Calculated properties

Within r2SCAN+rVV10, clean alpha-phase Al2O3(0001) substrate after HfI4 adsorption (coverage 0.73 per nm², intact) (remark: at best metastable, as a reacted form is lower in r2SCAN+rVV10) is found to have a shortest bond from adsorbate I to surface Al of 2.62 Å, a shortest bond from adsorbate Hf to surface O of 2.08 Å and a largest change in Hf-I bond length on adsorption of 0.352 Å.
Within scalar-relativistic CCSD(T), the Ne–I pair (neutral atoms, isolated) (lowest electronic state found, head-on collision, by centre-of-mass energy) (remark: not checked against measurements) is found to have a distance of closest approach (at 1000 eV) of 0.506 Å and a distance of closest approach (at 3000 eV) of 0.3358 Å.
CH3O adsorbed on Ir(111) with an F precoverage of 13.6 nm⁻² (1.03 nm² cell) was studied in optB88-vdW//rev-vdW-DF2 (remark: the same calculation in rev-vdW-DF2 missed its lab check on clean surfaces), where its formation energy (against CH4(g), H2O(g) and H2(g)) equals 0.69 eV and its change in adsorption energy from the clean surface (positive if weaker) equals -0.38 eV.
The point defect Tl_Si in silicon-I (charge 0, spin 1/2, about C3v symmetry, nucleus: Si with 3 Si at 2.33 Å and 1 Tl at 2.64 Å, with the most spin) was studied in r2SCAN on HSE06 geometries (remark: probably depends on the cell's size), where its net spin on the atom (in its Voronoi cell) equals 0.164 electrons.
The point defect Sb_Be in wurtzite beryllium oxide was studied in DD-RSH-CAM, where its distance from the Sb atom to its nearest neighbour, O (charge +3) equals 1.85 Å, its displacement of the Sb atom from the lattice site (charge +3) equals 0.22 Å, its distance from the Sb atom to its nearest neighbour, O (charge +2) equals 1.93 Å, its displacement of the Sb atom from the lattice site (charge +2) equals 0.05 Å, its distance from the Sb atom to its nearest neighbour, O (charge +1) equals 2.01 Å and its displacement of the Sb atom from the lattice site (charge +1) equals 0.05 Å.
Within r2SCAN, interstitial O in a stack of monoclinic HfO2(010) between W(110) electrodes (1.6 Å from the electrode's outer plane at interface 2, 9.4×10¹³ per cm²) (remark: one site in one model) is found to have a number of Bader electrons that the electrode gains from the defect of -0.93, a length of the O atom's shortest bond, to Hf of 2.11 Å and a Bader charge of the O atom of -1.32 e.
Within RPBE//rev-vdW-DF2, SiH2CH3* on the Ni-terminated δ-Ni2Si(100) surface (axes b < a < c) (remark: the same calculation in rev-vdW-DF2 missed its lab check) is found to have a formation energy (against CH4(g), SiH4(g) and H2(g)) of -0.94 eV.
Within r2SCAN, the twin boundary on (32-51) in WC-type TaN (remark: not checked against measurements) is found to have a work of separation of 3.75 J/m².
Within LDA, Ce-doped HfO2 in the polar Pca2₁ phase, 12.5% of cation sites, with the dopants aggregated on neighbouring sites (stress-free, Hf28Ce4O64 cell, uniform polarization reversal with the polar and spacer layers swapping roles) (remark: not checked against measurements) is found to have an energy of the reversed state relative to the start, with the dopants left in place of 10.0 meV per formula unit and a spontaneous polarization (half the charge switched along c) of 49.6 μC/cm².
the transition state in the aqueous cleavage of the Ga-O bond of Ga(OH)F(H2O)-OGa(OH)2(H2O) (a cluster model of Ga2O3) by water (3 further explicit waters, in pure water, hydrolysis; at this point: Ga-O breaks) was studied in B3LYP-D4/C-PCM, where its Ga-O distance (bond to the leaving group) equals 2.827 Å and its magnitude of the imaginary frequency equals 80 cm-1.
Within r2SCAN, Sn on In's site next to a vacancy of Ga in InGaZnO4 (space group P2/m) (Ga and Zn ordered in rows, charge -2, on the In site with 6 O at 2.17 to 2.23 Å, atom: O with 1 Sn at 2.03 Å and 2 In at 2.13 Å, 2.0 Å from the defect) is found to have a Bader charge of O (ground state) of -1.23 e and a change in the Bader charge of O (from the perfect crystal) of 0.07 e.
Within r2SCAN, an O atom (bonded to 3 In; to 4 In without the defect; 2.78 Å from the defect) at an O vacancy (charge +2; the missing O was bonded to 2 In and 2 Zn; nearest metals Zn at 1.8 Å, Zn at 2.4 Å, In at 2.6 Å, Zn at 2.6 Å and In at 2.7 Å) in amorphous InZnO_x (In/Zn = 1/3) (remark: not checked against measurements; a learned potential made the glass; without the cell's charged background, about 0.2 eV higher per unit of positive charge; with the core hole its sign may differ) is found to have an initial-state O 1s binding-energy shift (relative to its element's mean in the defect-free film) of 0.22 eV and an initial-state O 1s binding-energy shift (relative to the same atom without the defect) of 0.19 eV.
Within transition-state theory on PBE0-D3(BJ), the gas-phase reaction Bi(vinyl)3 → BiH(vinyl)2 + C2H2 (remark: not checked against measurements; a lower saddle may have been missed) is found to have a log10 of the high-pressure rate constant in s⁻¹ (200 °C) of -15.2, a log10 of the high-pressure rate constant in s⁻¹ (300 °C) of -10.0 and a log10 of the high-pressure rate constant in s⁻¹ (400 °C) of -6.3.
Within HSE06 on r2SCAN geometries, an O atom (bonded to 2 In, 1 Ga and 1 Zn; 2.93 Å from the defect) at an O vacancy (charge 0; the missing O was bonded to 1 In, 1 Ga and 1 Zn; nearest metals Ga at 1.6 Å, Zn at 1.8 Å, In at 2.0 Å, Zn at 3.4 Å and Ga at 3.5 Å) in amorphous InGaZnO_x (In/Ga/Zn molar ratio 1/2/1) (remark: such values missed their lab check; a learned potential made the glass) is found to have a quadrupole coupling C_Q of ¹⁷O of -2.77 MHz.
the aqueous cleavage of the Si-Si bond of Si(SiH3)(NH2)(OH)-SiH3 (a cluster model of silicon with nitrogen) by OH⁻ (3 further explicit waters, etchant at 1 mol/L, associative path) was studied in r2SCAN-D4/SMD//B3LYP-D4 (remark: this method missed its lab check), where its Gibbs energy of the reactant complex relative to the separated reactants (25 °C) equals -15.4 kJ/mol, its Gibbs energy of the first transition state relative to the separated reactants (Si-O forms, 25 °C) equals 36.2 kJ/mol, its Gibbs energy of the first intermediate relative to the separated reactants (adduct, 25 °C) equals 9.2 kJ/mol, its Gibbs energy of the second transition state relative to the separated reactants (Si-Si breaks, 25 °C) equals 16.1 kJ/mol, its Gibbs energy of the second intermediate relative to the separated reactants (with the bond broken and a new group on the center, 25 °C) equals -15.7 kJ/mol and its Gibbs energy of the third transition state relative to the separated reactants (H transfer, 25 °C) equals -17.8 kJ/mol.
Within rev-vdW-DF2, the band of the bend of OH bonded to Si (mixed with the Si-O stretch of OH bonded to Si; one mode per cell) at the reacting site before the step O-H* + (O)2HfCl2* → (O)3HfCl* + HCl (earlier: HfCl4 binds at O-H and loses Cl as HCl, then the grafted group loses Cl as HCl to another O-H) on SiO2 (amorphous, surface OH: 4.1 nm⁻²) (1.5 nm² cell) (remark: such values missed their lab check in r2SCAN+rVV10; one small patch, and a learned potential made the glass) is found to have a harmonic wavenumber of 884 cm-1.
Within r2SCAN, a Ga atom (bonded to 6 O; 2.48 Å from the defect) at interstitial H (charge -1; as a hydroxyl; nearest metals In at 2.4 Å, Ga at 2.5 Å, In at 2.5 Å, In at 2.7 Å and Ga at 3.0 Å) in amorphous InGaO_x (In/Ga = 1/1) (remark: not checked against measurements; a learned potential made the glass; metals trap two of the electrons, and in HSE06 such forms are almost never as stable as charge +1; includes a lasting rearrangement of the glass; without the cell's charged background, about 0.2 eV higher per unit of positive charge; with the core hole its sign may differ) is found to have an initial-state Ga 1s binding-energy shift (relative to its element's mean in the defect-free film) of -0.32 eV and an initial-state Ga 1s binding-energy shift (relative to the same atom without the defect) of -0.10 eV.
The point defect Si_Sb in B3 aluminum antimonide (charge -1, no free-carrier scattering) was studied in r2SCAN + T-matrix and Boltzmann transport (remark: this method missed its lab check on dopants that give free carriers; the defect's scattering is probably a little low), where its lattice thermal conductivity at 300 K (1e17 defects/cm³) equals 62.6 W/(m K), its lattice thermal conductivity at 300 K (1e18 defects/cm³) equals 61.2 W/(m K), its lattice thermal conductivity at 300 K (1e19 defects/cm³) equals 52.8 W/(m K), its lattice thermal conductivity at 300 K (1e20 defects/cm³) equals 32.2 W/(m K) and its lattice thermal conductivity at 300 K (1e21 defects/cm³) equals 12.7 W/(m K).
The point defect As_N in beta-silicon nitride (charge -1, spin 1/2, on the N site with 3 Si at a mean 1.74 Å, about C1 symmetry, nucleus: N with 3 Si at 1.71 to 1.76 Å, 1.76 Å from the atom with the most spin) was studied in HSE06 (remark: this charge is never the stable one; the sign means little, as η is near 1), where its quadrupole coupling eQVzz/h of ¹⁴N equals 1.38 MHz and its field-gradient asymmetry η equals 0.98.
The point defect Mn_i in cubic HfN (hafnium nitride) (space group Fm-3m) was studied in optB86b-vdW on r2SCAN geometries (remark: not checked against measurements), where its solution energy (against bulk Mn) equals 7.24 eV.
the gas-phase dissociative ionization e⁻ + Mo(NtBu)H2 → MoH2 + NtBu⁺ (rearranged) + 2 e⁻ was studied in CCSD(T)//ωB97X-D3(BJ) (remark: not checked against measurements; some of this molecule's thresholds have a large triples correction), where its thermochemical threshold energy at 0 K equals 10.90 eV.
the Zr-doped Σ17(410)[001] symmetric tilt grain boundary in fcc Cu (one solute atom per 0.79 nm²) was studied in PBEsol (remark: only its sign in r2SCAN was checked against measurements), where its Rice-Wang change in the work of separation per solute atom (negative if embrittling) (solute at its most stable site on either fracture surface) equals 1.30 eV.
Cu on Zn's site in wurtzite ZnO (space group P63mc) (in its lowest form at each charge) was studied in DD-r2SCAN (remark: not checked against measurements), where its lowest principal value of the elastic dipole (positive if it expands the crystal) (charge 0) equals -1.0 eV, its middle principal value of the elastic dipole (positive if it expands the crystal) (charge 0) equals 0.4 eV and its highest principal value of the elastic dipole (positive if it expands the crystal) (charge 0) equals 0.4 eV.
hexagonal SrAu5 (space group P6/mmm) was studied in r2SCAN (remark: not checked against measurements), where its squared Drude plasma energy (along a) equals 25.8 eV² and its squared Drude plasma energy (along c) equals 64.8 eV².